{"compound": "initially bare monoclinic HfO2(-111), after adding 10.7 HCl per nm²", "system": "one impact of a neutral 25 eV Ar atom, at normal incidence, lateral offsets 1.65 Å from Cl (1.4 Å down from the top) and 0.67 Å from H (4.0 Å down from the top), surface at 0 K", "method": "r2SCAN molecular dynamics", "remark": "not checked against measurements; the total energy wasn't well conserved; one trajectory, not a mean", "kinetic energy of the reflected Ar [eV]": 1.44, "share of its energy that the reflected Ar keeps [%]": 5.7, "kinetic energy of the HfCl6OH4 (stretched, or already in pieces) ejected from the front [eV]": 0.78, "rotational and vibrational kinetic energy of the HfCl6OH4 (stretched, or already in pieces) ejected from the front (as it comes clear) [eV]": 0.79}